CaLa2RhS2O4 (P-1); SevenNet-0 (machine-learned potential) (remark: doubtful: the cell and its end members may not have kept one structure); mixing energy relative to CaLa$_2$RhO$_6$ and CaLa$_2$RhS$_6$ in the R$\bar{3}$ structure 41.39 meV/atom